Computed values

Calculations on B on Ge's site next to Si on Ge's site in diamond-cubic Ge [Fd-3m] (at the measured lattice, charge -1, C3v symmetry) with DFT-r2SCAN yield a B–Si bond length at the defect (64-site supercell, single k-point) of 2.087 angstrom and a net spin magnetic moment of 0 μB.